Calculated properties

## Ag2HgGeSSe3 (#8), +0.5% biaxial strain in the (001) plane
PET-OMAD-S (machine-learned potential) results
softest optical mode frequency at q = 0 (negative if unstable): 19.64 cm⁻¹

## Li2TiO3 (Cmmm)
WC results
softest optical mode frequency at q = 0 (negative if unstable): -126.0 cm⁻¹

## SrScPt2Ga2 (#164)
GGA-PBEsol results
softest optical mode frequency at q = 0 (negative if unstable): 63.68 cm⁻¹
basal-plane ρ_e-ph at 300 K: 18.27 μΩ cm
c-axis ρ_e-ph at 300 K: 60.98 μΩ cm
electron-phonon coupling strength λ: 0.433
electron mean free path at 300 K: 5.858 nm

## Nb2CuSn (#123)
optPBE-vdW results
softest optical mode frequency at q = 0 (negative if unstable): 117.7 cm⁻¹

## AlGa3Se6 (P1), on the lattice of AlGa3S6
B3LYP results
softest optical mode frequency at q = 0 (negative if unstable): 54.89 cm⁻¹

## SnSi3 (#115), at 0.5 GPa
PBEsol+SOC results
softest optical mode frequency at q = 0 (negative if unstable): 85.24 cm⁻¹

## BaLa2O4 (Cmcm)
HSE results
softest optical mode frequency at q = 0 (negative if unstable): 29.67 cm⁻¹

## CuAu2BiIn (#156)
SevenNet-0 (machine-learned potential) results
softest optical mode frequency at q = 0 (negative if unstable): 22.82 cm⁻¹

## epsilon-Ti2N, +1.5% uniaxial strain along [110], other dimensions held
PET-OMat-S (machine-learned potential) results
softest optical mode frequency at q = 0 (negative if unstable): -167.6 cm⁻¹

## Si-III, -1.5% uniaxial strain along [001]
GFN1-xTB (tight binding) results
softest optical mode frequency at q = 0 (negative if unstable): 139.4 cm⁻¹

## MgNiIn (#107)
GGA-PBEsol results
softest optical mode frequency at q = 0 (negative if unstable): 140.4 cm⁻¹
basal-plane ρ_e-ph at 300 K: 12.71 μΩ cm
c-axis ρ_e-ph at 300 K: 18.98 μΩ cm
electron-phonon coupling strength λ: 0.323
electron mean free path at 300 K: 8.682 nm

## Pb2SSe (#12), -3% biaxial strain in the (001) plane, other dimensions held
GGA-PBEsol results
softest optical mode frequency at q = 0 (negative if unstable): 50.64 cm⁻¹

## Pt5ZnSe (P4/mmm)
HSE results
softest optical mode frequency at q = 0 (negative if unstable): 67.32 cm⁻¹

## CoPdPt2N (#123)
MACE-MPA-0 (machine-learned potential) results
softest optical mode frequency at q = 0 (negative if unstable): -54.87 cm⁻¹

## Ni2Ga2Al (#164), +0.5% biaxial strain in the (0001) plane
PET-OMAD-S (machine-learned potential) results
softest optical mode frequency at q = 0 (negative if unstable): 139.5 cm⁻¹

## Al3PBiSb (#156)
PET-OMAD-S (machine-learned potential) results
softest optical mode frequency at q = 0 (negative if unstable): 28.75 cm⁻¹